Computed values

amorphous In2O3, O atom (bonded to 4 In at 2.02 to 2.33 Å), defect-free, quenched sample 5 by HSE06 on r²SCAN geometries (remark: such values missed their lab check; a learned potential made the glass; the sign means little, as η is near 1) => oxygen-17 quadrupolar coupling C_Q -1.98 MHz
amorphous In-Ga oxide (In:Ga = 3:1), O atom (bonded to 2 In and 1 Ga; 3.34 Å from the defect) at an O vacancy (charge +2; the missing O was bonded to 2 In and 1 Ga; nearest metals Ga at 2.1 Å, In at 2.5 Å, In at 2.7 Å, In at 3.1 Å and In at 3.2 Å) by HSE06 on r²SCAN geometries (remark: such values missed their lab check; a learned potential made the glass) => oxygen-17 quadrupolar coupling C_Q 5.52 MHz
amorphous In-Ga oxide (In:Ga = 1:2), O atom (bonded to 1 In and 2 Ga; 3.01 Å from the defect) at an O vacancy (charge +2; the missing O was bonded to 3 Ga; nearest metals Ga at 2.1 Å, Ga at 2.4 Å, Ga at 2.5 Å, In at 3.2 Å and Ga at 3.3 Å) by LAK on r²SCAN geometries (remark: such values missed their lab check; a learned potential made the glass) => oxygen-17 quadrupolar coupling C_Q 4.02 MHz
non-crystalline Ga-Zn oxide of metal composition Ga:Zn = 1:1, O atom (neighbours Ga at 1.81 Å (which has 4 O), Zn at 1.91 Å (4 O), Zn at 1.93 Å (4 O); 3.2 Å from the defect) at an O vacancy holding one H (charge +1; as H on metal; the missing O was bonded to 2 Ga and 1 Zn; nearest metals Ga at 1.8 Å, Ga at 1.9 Å, Zn at 2.6 Å, Zn at 2.9 Å and Ga at 3.3 Å) by DFT-r2SCAN (remark: such values missed their lab check; a learned potential made the glass) => oxygen-17 quadrupolar coupling C_Q 5.22 MHz, ηQ 0.25
non-crystalline In–Ga–Zn oxide with [In]:[Ga]:[Zn] = 2:1:3, O atom (bonded to 1 In and 4 Zn; 3.57 Å from the defect) at interstitial H (charge -1; as H on metal; nearest metals Zn at 1.7 Å, In at 1.8 Å, Zn at 2.7 Å, Zn at 2.8 Å and Zn at 3.0 Å) by LAK on r²SCAN geometries (remark: such values missed their lab check; a learned potential made the glass; usually not the lowest form at this charge; includes a lasting rearrangement of the glass) => oxygen-17 quadrupolar coupling C_Q -1.90 MHz
amorphous In-Ga-Zn oxide (In:Ga:Zn = 1:1:4), O atom (bonded to 1 Ga and 2 Zn; 3.65 Å from the defect) at an O vacancy holding two H (charge +2; as one H on metal and a hydroxyl; the missing O was bonded to 2 In and 2 Zn; nearest metals In at 1.9 Å, Zn at 2.1 Å, Zn at 2.2 Å, Ga at 3.1 Å and In at 3.2 Å) by LAK on r²SCAN geometries (remark: such values missed their lab check; a learned potential made the glass) => oxygen-17 quadrupolar coupling C_Q 4.82 MHz
non-crystalline In-Zn oxide of metal composition In:Zn = 1:3, O atom (bonded to 1 In and 3 Zn; 3.05 Å from the defect) at an O vacancy (charge +2; the missing O was bonded to 1 In and 3 Zn; nearest metals Zn at 2.3 Å, Zn at 2.3 Å, Zn at 2.5 Å, In at 2.5 Å and Zn at 3.1 Å) by LAK on r²SCAN geometries (remark: such values missed their lab check; a learned potential made the glass; includes a lasting rearrangement of the glass) => oxygen-17 quadrupolar coupling C_Q -0.34 MHz
non-crystalline In-Ga oxide of metal composition In:Ga = 1:1, O atom (bonded to 2 In and 1 Ga; 2.73 Å from the defect) at two interstitial H from a split H2 (charge 0; as one H on metal and a hydroxyl; the metals nearest to either H are In at 1.8 Å, Ga at 2.3 Å, In at 2.7 Å, In at 2.7 Å and In at 2.8 Å) by DFT-r2SCAN (remark: such values missed their lab check; a learned potential made the glass; the sign means little, as η is near 1) => oxygen-17 quadrupolar coupling C_Q 4.34 MHz, ηQ 0.95
amorphous In-Ga-Zn oxide (In:Ga:Zn = 2:3:1), O atom (bonded to 1 In and 2 Ga at 1.87 to 2.14 Å), defect-free, quenched sample 8 by DFT-r2SCAN (remark: such values missed their lab check; a learned potential made the glass) => oxygen-17 quadrupolar coupling C_Q 5.58 MHz, ηQ 0.19
glassy InGaZnO4, O atom (bonded to 1 In, 1 Ga and 1 Zn; 3.53 Å from the defect) at an O vacancy with one H 2.7 Å away (charge -1; as H on metal; the missing O was bonded to 1 In and 3 Zn; the metals nearest to the vacant site are In at 1.4 Å, Zn at 2.2 Å, Zn at 2.4 Å, Zn at 3.0 Å and In at 3.2 Å) by HSE06 on r²SCAN geometries (remark: such values missed their lab check; a learned potential made the glass; metals trap two of the electrons, and in HSE06 such forms are almost never as stable as charge +1; includes a lasting rearrangement of the glass) => oxygen-17 quadrupolar coupling C_Q 4.20 MHz
non-crystalline In-Ga oxide of metal composition In:Ga = 1:5, O atom (neighbours Ga at 1.79 Å (which has 4 O), In at 2.00 Å (4 O); 2.5 Å from the defect) at an O vacancy (charge +2; the missing O was bonded to 4 Ga; nearest metals Ga at 2.2 Å, Ga at 2.3 Å, Ga at 3.1 Å, Ga at 3.1 Å and Ga at 3.1 Å) by HSE06 on r²SCAN geometries (remark: such values missed their lab check; a learned potential made the glass; includes a lasting rearrangement of the glass) => oxygen-17 quadrupolar coupling C_Q -6.54 MHz, ηQ 0.71
non-crystalline In–Ga–Zn oxide with [In]:[Ga]:[Zn] = 3:2:1, O atom (bonded to 3 In and 1 Ga; to 2 In and 1 Ga without the defect; 3.96 Å from the defect) at interstitial H (charge -1; as a hydroxyl; nearest metals Ga at 2.3 Å, Ga at 2.5 Å, In at 2.6 Å, In at 3.1 Å and In at 3.2 Å) by HSE06 on r²SCAN geometries (remark: such values missed their lab check; a learned potential made the glass; metals trap two of the electrons, and in HSE06 such forms are almost never as stable as charge +1; includes a lasting rearrangement of the glass) => oxygen-17 quadrupolar coupling C_Q -2.10 MHz
non-crystalline In–Ga–Zn oxide with [In]:[Ga]:[Zn] = 1:3:2, O atom (bonded to 1 In and 2 Ga; 2.17 Å from the defect) at interstitial H (charge +1; as a hydroxyl; nearest metals Zn at 2.4 Å, In at 2.5 Å, Zn at 2.6 Å, Ga at 2.8 Å and Zn at 3.5 Å) by LAK on r²SCAN geometries (remark: such values missed their lab check; a learned potential made the glass) => oxygen-17 quadrupolar coupling C_Q 4.69 MHz
non-crystalline In-Zn oxide of metal composition In:Zn = 1:2, O atom (bonded to 2 In and 2 Zn; 3.61 Å from the defect) at an O vacancy (charge +2; the missing O was bonded to 4 Zn; nearest metals Zn at 2.0 Å, Zn at 2.4 Å, Zn at 2.8 Å, Zn at 2.8 Å and Zn at 3.1 Å) by DFT-r2SCAN (remark: such values missed their lab check; a learned potential made the glass; includes a lasting rearrangement of the glass) => oxygen-17 quadrupolar coupling C_Q 3.25 MHz, ηQ 0.61
amorphous In-Zn oxide (In:Zn = 1:1), O atom (bonded to 3 In and 1 Zn at 1.99 to 2.38 Å), defect-free, quenched sample 7 by DFT-r2SCAN (remark: such values missed their lab check; a learned potential made the glass; the sign means little, as η is near 1) => oxygen-17 quadrupolar coupling C_Q 2.04 MHz, ηQ 1
amorphous Ga-Zn oxide (Ga:Zn = 2:1), O atom (bonded to 3 Ga; 3.03 Å from the defect) at an O vacancy holding two H (charge +2; as one H on metal and a hydroxyl; the missing O was bonded to 2 Ga and 1 Zn; nearest metals Ga at 1.8 Å, Ga at 1.9 Å, Zn at 3.2 Å, Ga at 3.4 Å and Ga at 3.5 Å) by DFT-r2SCAN (remark: such values missed their lab check; a learned potential made the glass) => oxygen-17 quadrupolar coupling C_Q -4.37 MHz, ηQ 0.80